Calculated properties

According to HISS+SOC, the monoclinic Si2GeSn(100) surface (P2/m) (6.7 Å thick hydrogen-passivated film) has a computed VBM–CBM gap of 1.18 eV.
According to HISS, a film with its surfaces parallel to the (11-20) planes of Ru2Co2NiAl5 (~8 Å thick, indexed on the ordered crystal's axes) has a computed VBM–CBM gap of 0.00 eV.
According to HSE12s, the tetragonal V5Cr4Zn(101) surface (P4/mmm) (5.7 Å slab) has a computed VBM–CBM gap of 0.00 eV.
At the hybrid DFT (HSE06) level, the (11-20) surface of CaMg2AsSb (P3m1) (6.7 Å film) shows a computed VBM–CBM gap of 1.48 eV.
At the hybrid DFT (HSE06) level, the L12 Ag3In(111) surface (9.6 Å slab) shows a computed VBM–CBM gap of 0.00 eV.
In experiments on HfO2 (phase not stated), the band gap is 5.8 eV (approximate value). At the TM level, t-hafnium oxide shows a computed VBM–CBM gap of 4.64 eV.
According to hybrid DFT (HSE06), the orthorhombic ScNiCu(100) surface (Cmcm) (3.9 Å slab) has a computed VBM–CBM gap of 0.00 eV.
According to BEEF-vdW, tetragonal Ca3Ni2O6 (I4/mmm) has a computed VBM–CBM gap of 0.00 eV.
According to DFT (r2SCAN), a film with its surfaces parallel to the (101) planes of Pd4Si (thickness of about 9 Å, with substitution of the outermost Pd by Au) has a computed VBM–CBM gap of 0.00 eV.
According to mTASK, a (100) film of AlB2P2As (about 9 Å thick (on the ordered crystal's own axes), with Sb for the outermost As) has a computed VBM–CBM gap of 0.00 eV.
According to r²SCAN+SOC, the monoclinic BaSbAs(010) surface (P2_1/m) (4.3 Å slab) has a computed VBM–CBM gap of 0.00 eV.
At the B1WC level, monoclinic Ag2CuPSe4 (C2) shows a computed VBM–CBM gap of 1.26 eV.
At the HSE12s level, orthorhombic BeZnS2 (Pmn2_1) shows a computed VBM–CBM gap of 3.92 eV.
At the DFT-PBEsol level, the (010) surface of MgZnSe2 (Pmc21) (14.2 Å film) shows a computed VBM–CBM gap of 2.07 eV.
At the PBE0 level, triclinic ZrSOI2 (P-1) shows a computed VBM–CBM gap of 3.70 eV.
According to r²SCAN+rVV10, the tetragonal ScTiSi(001) surface (P4/nmm) (7.2 Å slab) has a computed VBM–CBM gap of 0.00 eV.
At the DFT (r2SCAN) level, tetragonal WPt5Zn4 (P4/mmm) shows a computed VBM–CBM gap of 0.00 eV.
According to evGW@r²SCAN, monoclinic Pb6Sn2TeS3Se4 (Cm) has a computed VBM–CBM gap of 0.50 eV.
According to GW (G0W0 from r²SCAN), cubic Sr2OsH6 (Fm-3m) has a computed VBM–CBM gap of 3.98 eV.
According to HISS, a film with its surfaces parallel to the (100) planes of KAuBr3 (slab thickness of about 11 Å, indexed in the ordered cell, Br atoms nearest the surface replaced with Cl) has a computed VBM–CBM gap of 0.95 eV.
At the GW (G0W0 from r²SCAN) level, monoclinic MgCdZn2TeSe3 (Pm) shows a computed VBM–CBM gap of 1.49 eV.
At the hybrid DFT (HSE06) level, a free-standing 2D crystal of monoclinic Pb2CdO2I2 (C2/m) (1 layer thick) shows a computed VBM–CBM gap of 3.44 eV.
At the DFT (r2SCAN) level, the (100) surface of InGaNSb (Pmn21) (11.5 Å film) shows a computed VBM–CBM gap of 0.46 eV.
At the hybrid DFT (HSE06) level, the hexagonal VCu2(10-10) surface (P6/mmm) (7.2 Å slab) shows a computed VBM–CBM gap of 0.00 eV.
In the lab, Ca3V2O8 (R3c) shows an optical gap of 3.5 eV (fundamental absorption boundary, optical absorption). According to PBEsol+U, monoclinic calcium orthovanadate (C2/m) has a computed VBM–CBM gap of 3.72 eV.
According to HISS, the tetragonal V5W2Cr(100) surface (I4/mmm) (10.6 Å slab) has a computed VBM–CBM gap of 0.00 eV.
According to hybrid DFT (HSE06), a (001) film of Ba2PdGa2 (about 11 Å thick (on the ordered crystal's own axes), with In for the outermost Ga) has a computed VBM–CBM gap of 0.00 eV.
At the HSEsol level, monoclinic CuAgZn4Al2Se8 (Cm) shows a computed VBM–CBM gap of 1.09 eV.
At the hybrid DFT (HSE06) level, the (100) surface of MgLaGa2Al (I-4m2) (8.6 Å film) shows a computed VBM–CBM gap of 0.00 eV.
At the hybrid DFT (HSE06) level, the tetragonal Sc5Ag4Al(110) surface (P4/mmm) (9.6 Å slab) shows a computed VBM–CBM gap of 0.00 eV.
As measured, bulk CdI2 (phase not stated) has a band gap of 3.1 eV (bulk). According to HSE06+D3, a free-standing 2D crystal of 12H polytype of cadmium iodide (P-3m1) (1 layer thick) has a computed VBM–CBM gap of 3.48 eV.
At the DFT-PBEsol level, monoclinic Pd7Au3 (C2/m) shows a computed VBM–CBM gap of 0.00 eV.